ωB97X-D3(BJ) predicts that the gas-phase protolysis Ru(CH3)Cp(CO)2 + HI → Ru(CH3)I(CO)2 + CpH has an interatomic distance R(Ru-I) of the newly created bond in the first product of 2.56 Å, a Mayer bond order of the new Ru-I bond in the first product of 0.96, a Ru Hirshfeld charge (first product) of 0.36 e, a r(H–C) for the bond formed in the second product of 1.11 Å and a Mayer bond order of the new H-C bond in the second product of 0.92.